{"compound": "hexagonal Sr4Al5", "space_group": "P63/mmc", "method": "DFT-r2SCAN", "resistivity–mean free path product along the worst axis [×10⁻¹⁶ Ω m²]": 35.5}
{"compound": "trigonal MgZrPd2Al2", "space_group": "P-3m1", "method": "DFT-r2SCAN", "resistivity–mean free path product along the worst axis [×10⁻¹⁶ Ω m²]": 12.2}
{"compound": "tetragonal Ta2MnRu", "space_group": "P4/mmm", "method": "DFT-r2SCAN", "resistivity–mean free path product along the worst axis [×10⁻¹⁶ Ω m²]": 10.4}
{"compound": "Ir2Cu3Zn3", "space_group": "Pmmm", "method": "DFT-r2SCAN", "resistivity–mean free path product along the worst axis [×10⁻¹⁶ Ω m²]": 23.1}
{"compound": "tetragonal Ag2ZnSn", "space_group": "P4/mmm", "method": "DFT-r2SCAN", "resistivity–mean free path product along the worst axis [×10⁻¹⁶ Ω m²]": 9.94}
{"compound": "tetragonal Hf5MnRh4", "space_group": "P4/mmm", "method": "DFT-r2SCAN", "resistivity–mean free path product along the worst axis [×10⁻¹⁶ Ω m²]": 27.1}
{"compound": "PuNi3-type YNi3", "method": "DFT-r2SCAN", "resistivity–mean free path product along the worst axis [×10⁻¹⁶ Ω m²]": 20.7, "transport spin polarization Pt [%]": 6}
{"compound": "rhombohedral Rh3Zn2Ge2", "space_group": "R-3m", "method": "DFT-r2SCAN", "resistivity–mean free path product along the worst axis [×10⁻¹⁶ Ω m²]": 19.3}
{"compound": "tetragonal Ni3RhGa4", "space_group": "I4/mmm", "method": "DFT-r2SCAN", "resistivity–mean free path product along the worst axis [×10⁻¹⁶ Ω m²]": 14.0}
{"compound": "AgTi6S12", "space_group": "C2/m", "method": "DFT-r2SCAN", "resistivity–mean free path product along the worst axis [×10⁻¹⁶ Ω m²]": 95.7}
{"compound": "tetragonal Sc2NiPt3Si4", "space_group": "P-4m2", "method": "DFT-r2SCAN", "resistivity–mean free path product along the worst axis [×10⁻¹⁶ Ω m²]": 20.6}
{"compound": "Sc2ZrNi2", "space_group": "P4/mbm", "method": "DFT-r2SCAN", "resistivity–mean free path product along the worst axis [×10⁻¹⁶ Ω m²]": 17.2}
{"compound": "CrFe2Zn", "space_group": "Cmmm", "method": "DFT-r2SCAN", "resistivity–mean free path product along the worst axis [×10⁻¹⁶ Ω m²]": 14.6, "transport spin polarization Pt [%]": 32}
{"compound": "rhombohedral Sc2Mg2Ag3", "space_group": "R-3m", "method": "DFT-r2SCAN", "resistivity–mean free path product along the worst axis [×10⁻¹⁶ Ω m²]": 23.0}
{"compound": "MoPt6In", "space_group": "P4/mmm", "method": "DFT-r2SCAN", "resistivity–mean free path product along the worst axis [×10⁻¹⁶ Ω m²]": 28.1, "transport spin polarization Pt [%]": 54}
{"compound": "trigonal ScPd2AgGa2", "space_group": "P-3m1", "method": "DFT-r2SCAN", "resistivity–mean free path product along the worst axis [×10⁻¹⁶ Ω m²]": 14.1}